With r2SCAN+rVV10, we obtain for a sheet of SnPtS4 (space group C2/m) (1 layer) a calculated smallest direct gap of 1.969 eV.
Calculations on the (11-20) facet of Al2GaP2As (space group P3m1) (3.9-Å-thick slab) with HSE06@PBE yield a calculated smallest direct gap of 2.881 eV.